First-principles data

r²SCAN gives single hydrogen atom at an oxygen vacancy site in amorphous In-Hf-Zn oxide, cation ratio In:Hf:Zn = 3:1:2 (defect charge 0, H bridging Zn and In at 1.57 and 1.92 Å respectively, H to nearest O 2.30 Å) (remark: a learned potential made the glass) a net Bader charge of H of -0.42 e.
r²SCAN on HSE06 geometries predicts that O on As's site next to Sn on Ga's site in zinc-blende GaAs in F-43m (charge +1, spin 1/2, about C3v symmetry, nucleus: As with 4 Ga at 2.44 to 2.46 Å, 4.81 Å from the atom with the most spin, mean of 3 alike) (remark: this charge is never the stable one) has a Voronoi spin population of the atom of 0.001 electrons.
r²SCAN+rVV10 gives one Kr atom in organosilicate glass (SiCOH) with one methyl group to each Si (modelled as Si22C22O33H66) (at one cell's bottleneck, centred 1.96 Å from the nearest atom of the undisturbed glass, closest contact Kr to H 2.66 Å, at the transition state) (remark: the glass is a bond-switching model) a q_Bader(Kr) of 0.01 e, a displacement of the most displaced atom of the amorphous host of 1.61 Å and a glass strain energy of 0.50 eV.
DD-PBE0 on HSE06 geometries predicts that Bi on Si's site in α-quartz SiO2 in P3221 (charge 0, spin 1/2, about C1 symmetry, nucleus: Bi with 4 O at 2.02 to 2.11 Å, part of the defect, 2.11 Å from the atom with the most spin) (remark: the isotropic part lacks core polarization) has a ²⁰⁹Bi isotropic hyperfine coupling constant A_iso of 23582 MHz and an anisotropic ²⁰⁹Bi hyperfine constant b (A∥ = a + 2b) of -90.9 MHz.